DFT results

At the DFT-r2SCAN level, SrZnSi in P63/mmc shows a V_zz at the Zn nucleus of 10.9 ×10²¹ V/m², an EFG asymmetry parameter η at the Zn site of 0.00, a magnitude of e²qQ/h at the Zn site of 32.2 MHz, a highest-frequency Zn NQR line of 9.66 MHz, a V_zz at the Si nucleus of -0.24 ×10²¹ V/m² and an EFG asymmetry parameter η at the Si site of 0.00. According to r²SCAN with spin–orbit coupling, Sr2NF in R3m has a VB spin splitting of 0.00 meV and a spin splitting of the conduction band of 0.00 meV.